DFT results

Q: What does rev-vdW-DF2//r²SCAN+rVV10 give for the etch step (*O)SiF3 + H2O(g) + H2O(g) → *OH + H2O(g) + SiF3(OH)(g) (H2O breaking the last Si-O back bond, with a second H2O as the proton's relay; once the site has reacted with 2 HF) on (101) surface of α-cristobalite SiO2 with a single-silanol density of 4.9 nm⁻² (A_cell = 1.63 nm²) (remark: r2SCAN+rVV10 missed its lab check on barriers; a higher saddle may lie on the way; the saddle covers only a later part of the step)?
A: The E_a (from the adsorbed state) is 1.07 eV, the energy of the transition state with respect to the infinitely separated reactants is -0.33 eV and the maximum energy increase from any state to any later state along the reaction path, counting desorption is 1.53 eV.

Task: estimate the rev-vdW-DF2//r²SCAN+rVV10 result for the ligand transfer F* + Si(CH3)3(NMe2) → NMe2* + SiF(CH3)3, which hands NMe2 to a top Si atom (originally bonded to 3 N and 1 F) on Si3N4(0001) (beta phase) with surface concentrations of 6.0 × 10¹⁴ F/cm² and 6.0 × 10¹⁴ NH/cm² (1.50 nm² slab cell) (remark: r2SCAN+rVV10 missed its lab check on barriers).
Answer: E_a from the adsorbed state 2.17 eV, E_TS − E_separated reactants 1.73 eV, reverse activation barrier relative to the adsorbed products 2.26 eV and highest overall barrier between any state and a later state, with the desorption step counted 2.17 eV

Q: What does RPBE//r²SCAN+rVV10 give for the reaction B(C2H5)2* → BH(C2H5)* + C2H4(g) (β-hydride elimination; the group's β H atom goes to the B atom that bore the alkyl) at the two atoms of one dimer (Ge-B(C2H5)2 and Ge-H) on otherwise H-covered Si(001)-2×1, with its top layer of Ge (A_cell = 2.36 nm²) (remark: not checked against measurements; no saddle was found)?
A: The energy barrier is 1.14 eV.

Task: estimate the rev-vdW-DF2//r²SCAN+rVV10 result for the reaction Ge-H* + WF6 → Ge-WF5* + HF (ligand exchange on a hydrogen-ended surface) on H-passivated Ge(111), one H per top Ge (in-plane supercell area 1.25 nm²) (remark: not checked against measurements).
Answer: E_a from the adsorbed state 1.64 eV, E_TS − E(separated reactants) 1.39 eV, E_a,rev (from adsorbed products) 0.55 eV and energetic span δE, max(E_j − E_i) with state j after state i, desorption included 1.64 eV

Q: What does RPBE//r²SCAN+rVV10 give for the reaction O-H* + O-SiH2(NEt2)* → (O)2SiH2* + HNEt2 (later ligand exchange; following O-H* + SiH2(NEt2)2 → O-SiH2(NEt2)* + HNEt2; the grafted Si is bonded to one O of the surface) on Si(100)-(2×1), with one OH and one H on each dimer, and every OH on the same side of the row (1.18 nm² cell) (remark: r2SCAN+rVV10 missed its lab check on barriers; may be largely strain)?
A: The energy barrier is 0.85 eV and the activation barrier for the reverse reaction, starting from the adsorbed products is 1.14 eV.

Q: What does r²SCAN+rVV10 give for the reaction Ga(CH3)3(g) → Ga(CH3)2* + CH3* (dissociative adsorption; Ga(CH3)2 goes to the Sb atom and CH3 to the Ga atom) at two bonded surface atoms (bare Ga and bare Sb) on clean GaSb(110) (1.58 nm² cell) (remark: this method missed its lab check on barriers)?
A: The E_a from the adsorbed state is 0.20 eV, the E_TS − E(separated reactants) is -0.67 eV, the reverse activation energy is 0.56 eV and the E_a,overall (largest energy increase from any state to a later one) is 0.20 eV.

Task: estimate the HSE06-D3(BJ)//r²SCAN+rVV10 result for the reaction O-AlMe(OiPr)* + H2O → O-Al(OH)(OiPr)* + CH4 (co-reactant's ligand exchange; following O-H* + AlMe2(OiPr) → O-AlMe(OiPr)* + CH4; the grafted Al is bonded to one O and one OH of the surface) on hydroxylated hexagonal La2O3(0001) at a coverage of 10.0 OH per nm² (in-plane supercell area 1.20 nm²) (remark: r2SCAN+rVV10 missed its lab check on barriers).
Answer: E_a from the adsorbed state 1.22 eV, E_TS − E(separated reactants) 0.46 eV and E_a,rev (from adsorbed products) 2.19 eV

Q: What does r²SCAN on r²SCAN+rVV10 geometries give for the reaction Si-O + NH3 → Si-NH2 + H-O of one molecule with one Si-O bond in Y2Si2O7 (amorphous) (averaged over 3 representative bonds) (remark: barely checked against measurements; a learned potential made the glass; probably about 0.2 eV too low, to judge by coupled cluster on molecules; the search is unsure in glasses with a metal; at some sites a higher saddle may lie on the way; at some sites it includes the molecule's move from another atom, where it may react more easily; at some sites the H passes by way of another atom)?
A: The energy barrier relative to the most stable pre-reaction complex at the bond is 1.07 eV.

Q: What does ωB97M-V//r²SCAN+rVV10 give for the reaction NH3(g) + CH3* → NH2* + CH4(g) (exchange with a surface group; the molecule's H atom bonds to the surface group's C atom, and the rest of the molecule stays on the surface) at a surface Ga atom on otherwise hydrogen-passivated GaN(0001) with an in-plane strain of −1.5% (H-covered to 0.75 monolayer, next to an H-covered Ga, 1.02 nm² periodic surface cell) (remark: not checked against measurements)?
A: The E_a from the adsorbed state is 1.68 eV, the E_TS − E(separated reactants) is -0.30 eV and the E_a,rev (from adsorbed products) is 0.36 eV.

Task: estimate the HSE06-D3(BJ)//r²SCAN+rVV10 result for the reaction O-H* + InMe3 → O-InMe2* + CH4 (first ligand exchange) on 4H-SiC(0001), with one OH on each top Si atom (0.98 nm² cell) (remark: r2SCAN+rVV10 missed its lab check on barriers; on the hexagonally stacked one of this polytype's two terraces).
Answer: activation energy E_a measured from the adsorbed state 0.63 eV, barrier height measured from the separated reactants -0.08 eV, activation barrier for the reverse reaction, starting from the adsorbed products 1.78 eV and overall barrier height including desorption, max(E_j − E_i) over all states i and later states j 0.63 eV

Q: What does r²SCAN+rVV10 give for the reaction H* + H* → H2(g) (recombinative desorption) at two bonded surface atoms (In-H and As-H) on otherwise clean GaAs(110) surface (in-plane supercell area 1.35 nm²) (remark: this method missed its lab check on barriers; a higher saddle may lie on the way)?
A: The reaction barrier is 1.44 eV and the E_a,rev (from adsorbed products) is 1.54 eV.

Task: estimate the RPBE//r²SCAN+rVV10 result for the reaction Ga(CH3)2* + H* → GaCH3* + CH4(g) (elimination from an adsorbed fragment; the group's CH3 leaves with the other site's H) at two bonded surface atoms (Al-H and N-Ga(CH3)2) on otherwise clean AlN(10-10) surface (in-plane supercell area 1.23 nm²) (remark: not checked against measurements; the forward barrier counts from a state in which a bond has already changed; the surface rearranged as it relaxed).
Answer: activation energy from an intermediate 1.56 eV and E_a,rev (from adsorbed products) 0.96 eV